DFT results

Compound; Space group; Case; Functional; Result; lab value
NiCu2Ag; P2/m; -; r²SCAN; magnetic moment 0.1 μB/atom; -
Ca2ZnRu2; C2/m; -; r²SCAN; volume 21 Å³/atom; -
L12 Ni3Fe; Pm-3m; -; mBEEF; "density of states within about 0.2 eV of the Fermi level 0.595 states/eV per atom; mean Fermi velocity 3.895 10⁵ m/s; spin polarisation near the Fermi level -55.85 %; largest spin moment on one atom 3.156 μB"; ordered moment 2.99 μB (Cu3Au type, for Fe, ordered state)
D03 Fe3Ga; -; at 2 gigapascals; HSE06; lowest optical phonon at the zone centre (negative if imaginary) 173.0 cm⁻¹; -